SevenNet-l3i5 (machine-learned potential) predicts that SnCaZn2Hf4O12 in Immm has a Debye temperature from elastic wave velocities of 445.8 K.

PBE gives In5GaAs6 in Cm a Debye temperature from elastic wave velocities of 243.1 K.

PBE gives AlIn3Sb2As2 in Cmm2, #35 (remark: doubtful) a Debye temperature from elastic wave velocities of 224.1 K.

r²SCAN predicts that SnGeS3Se in C2/m, #12 has a Debye temperature from elastic wave velocities of 307.4 K.